First-principles data

1. RuPtNi2Al4 in No. 99, neutral Pt-site vacancy (VPt), supercell size: 32 atoms: optB88-vdW N(E) within ~0.4 eV of E_F 0.405 states/eV per atom
2. Cu2InO4 in No. 88: DFT-PBEsol N(E) within ~0.4 eV of E_F 0.460 states/eV per atom, spin polarisation near the Fermi level 10.40 %, maximum local spin moment 0.099 Bohr magnetons
3. YHf2Rh3 in P4/mmm, neutral Rh-on-Hf antisite, 24-atom cell: DFT-r2SCAN N(E) within ~0.4 eV of E_F 0.671 states/eV per atom
4. Cu3Au-type Pt3In: DFT (LDA) N(E) within ~0.4 eV of E_F 0.720 states/eV per atom
5. Sr2Ag3Zn4Sn in No. 21, substitutional Ga on the Zn site (GaZn) (site 1 of 3), substituted fraction x = 1/12: HISS N(E) within ~0.4 eV of E_F 0.368 states/eV per atom
6. Zr5Pb3As in No. 193, neutral Pb-site vacancy (VPb), supercell size: 36 atoms: DFT-PBEsol N(E) within ~0.4 eV of E_F 0.639 states/eV per atom
7. AgZnIn in P3m1, Mg substituting for In, 1 in 9: DFT-r2SCAN (remark: doubtful) N(E) within ~0.4 eV of E_F 0.283 states/eV per atom
8. ScHf3Te8 in No. 12, neutral interstitial N (N_{i}), supercell size: 24 atoms: HSE06+D3(BJ) N(E) within ~0.4 eV of E_F 0.303 states/eV per atom
9. Zr5AlC2 in No. 187, substitutional Pb on the Al site (PbAl), substituted fraction x = 1/4: DFT-PBEsol N(E) within ~0.4 eV of E_F 0.556 states/eV per atom
10. NbRh in P4/mmm, In substituting for Nb, 25% In: rMS-RPBEl N(E) within ~0.4 eV of E_F 0.747 states/eV per atom
11. AgAu3In in No. 15: DFT-r2SCAN N(E) within ~0.4 eV of E_F 0.283 states/eV per atom
12. CaLa5 in No. 123: DFT-HSE06 N(E) within ~0.4 eV of E_F 1.249 states/eV per atom
13. Ti2C in Pnma: DFT-PBEsol N(E) within ~0.4 eV of E_F 0.697 states/eV per atom
14. Ni6Cu7Al in No. 38, substitutional Zn on the Ni site (ZnNi) (site 1 of 6), x_Zn = 16.7%: DFT-r2SCAN N(E) within ~0.4 eV of E_F 0.697 states/eV per atom, spin polarisation near the Fermi level -40.12 %, net spin magnetic moment per cell 1.871 Bohr magnetons, maximum local spin moment 0.550 Bohr magnetons
15. TiFe4In in No. 216, substitutional Ta on the Ti site (TaTi), substituted fraction x = 1/4: DFT-r2SCAN (remark: doubtful) N(E) within ~0.4 eV of E_F 0.739 states/eV per atom, spin polarisation near the Fermi level -27.41 %, net spin magnetic moment per cell 31.03 Bohr magnetons, maximum local spin moment 2.445 Bohr magnetons
16. Ir21AlCd2 in No. 71: BEEF-vdW N(E) within ~0.4 eV of E_F 0.890 states/eV per atom